crystal; space group; case; functional; result
CuRhAl; Pmmm; -; WC; "average DOS within approximately ±0.2 eV of the Fermi level 0.382 states/eV per atom; average Fermi velocity 7.095 10⁵ m/s"
AuSb4; C2/c; -; r2SCAN; average DOS within approximately ±0.2 eV of the Fermi level 0.463 states/eV per atom
CaCu5-type SrCu5; P6/mmm; -1% biaxial strain in the (0001) plane; PBEsol; "average DOS within approximately ±0.2 eV of the Fermi level 0.499 states/eV per atom; E(ε) − E(0) 1.493 meV atom⁻¹; half-trace of the in-plane stress tensor (compression negative) -1.364 GPa"
ordered Nb0.5Ta0.5O2; I-4m2; -; PBEsol; average DOS within approximately ±0.2 eV of the Fermi level 0.254 states/eV per atom